First-principles data

Compound	Space group	Case	Theory	Remark	Result
Rb2Au6P2IBr	P3m1	1 + 1 superlattice	GGA-PBEsol	-	formation energy from the elements -0.28 eV per atom
SnSSe	-	2D sheet, two layers, parallel, S over S	r2SCAN+D3(BJ)	doubtful	conduction band minimum below the vacuum level 5.03 eV
bismuth sulfide Bi2S3	-	2D sheet, two layers, parallel, S over Bi	PET-OMAD-S+D3(BJ) (machine-learned potential)	-	interlayer binding energy of the bilayer 0.510 J/m^2
Pb4TeSSe2	P4mm	1 + 1 superlattice	revPBE	-	directional harmonic mean hole mass ⟨1/m_h*⟩⁻¹ 0.207 m_e
NaAlS2	P3m1	-	SevenNet-l3i5 (machine-learned potential)	-	formation energy from the elements -0.99 eV per atom
BiSbSe2Te	-	2D sheet, two layers, turned 180°, Se over Se	PBE+D3(BJ)	-	ionization potential (IP) 5.43 eV
intermetallic W3Mo	P2/m	-	r²SCAN	-	formation energy from the elements 0.00 eV per atom
Cd2ZnSeSTe	Pmm2	1 + 1 superlattice	Stillinger-Weber (force field)	-	G_H 29.89 GPa; polycrystalline Young's modulus (Hill) 76.71 GPa; ν_H 0.283; aggregate compressional wave velocity V_P 4.259 km/s; polycrystalline shear wave velocity 2.343 km/s; Debye temperature Θ_D from the average sound velocity 259.6 K